PBE0 predicts that SnSiO4 (Cmmm) has a theoretical Eg (direct) of 4.805 eV.
PBE+U gives AgNiHfF7 (Cmcm) a theoretical lowest unoccupied minus highest occupied band energy on the Brillouin-zone sampling grid (can exceed the band gap, 0 if smaller than 0.1 eV) of 3.23 eV.
PET-OMat-S (machine-learned potential) predicts that β-GaN (remark: doubtful: it includes the strain energy of another functional's geometry) has an energy relative to the P63mc phase of -276.6 meV per atom.
SevenNet-l3i5 (machine-learned potential) gives Ag₂PdSn (No. 6) (+1% biaxial strain parallel to (001)) a V/N of 18.4 Å³/atom.
GGA-PBEsol gives Li₂NiTiS₄ (No. 10) (+1% strain applied along the [001] axis) a V/N of 15.2 Å³/atom.
revPBE predicts that NbMoN₂ (No. 164) (-3% biaxial strain parallel to (0001)) has a near-Fermi-level density of states (DOS, window half-width ≈ 0.2 eV) of 0.456 states/eV per atom.
PBE0@PBE predicts that Al4P2AsSb (Pmm2) (+3% uniaxial strain along [001], other dimensions held) has a theoretical Eg (direct) of 2.001 eV.
revPBE predicts that Hf₃TiO₈ (No. 123) has a theoretical Eg (direct) of 1.419 eV.